Calculated properties

Calculations on Hg on Ga's site in wurtzite GaN (P63mc) (charge 0, spin 1/2, about Cs symmetry, nucleus: Ga with 4 N at 1.92 to 1.95 Å, 4.79 Å from the atom with the most spin, mean of 2 alike) with HSE06 yield an e²qQ/h for ⁶⁹Ga of -8.08 MHz, a nuclear quadrupole coupling asymmetry η of 0.13, a Voronoi atomic spin population ρ of 0.001 electrons and an atomic d spin population ρd (PAW sphere) of 0.001 electrons.